## CdAlF5 (Immm, orthorhombic)
r2SCAN+rVV10 results
density: 4.30 g/cm³
energy above competing phases: 41 meV/atom
cohesive energy: 4.63 eV/atom

## NaGaBr3 (R-3, rhombohedral)
DFT-r2SCAN results
density: 3.57 g/cm³
cohesive energy: 2.84 eV/atom